Simulation summary

AlN(0001) with 75% F coverage relative to the top-layer Al sites, surface Al atom (bonded to 3 N, and to N of the adsorbate; 1.9 Å below the adsorbate-free surface's top heavy atom) beside intact adsorbed aniline, coverage 1.00 per nm² / r2SCAN ΔSCF on r2SCAN+rVV10 geometries (remark: its lab check passed, but had no case like this; the slab has an unscreened polarization field; the slab's own field lowers the top's lines by roughly 0.55 eV against the substrate's; a bond of the surface opens) / Al 2p3/2 binding energy shift relative to the substrate peak 0.06 eV / initial-state term of ΔEB(Al 2p3/2) relative to the substrate line -0.05 eV